[DD-PBE0] interstitial oxygen in low-density amorphous InGaZnO4 (5.24 g/cm³), peroxide-type site, coordination in charge state 0: O_a (Zn 2.11 Å, In 2.21 Å), O_b (Ga 1.90 Å, In 2.25 Å) (remark: a learned potential made the glass; not checked against measurements, and a related check on crystals missed; one site in one model): (0/2-) thermodynamic transition level below the conduction band edge = 1.47 eV, (0/2-) thermodynamic transition level above the valence band edge = 2.13 eV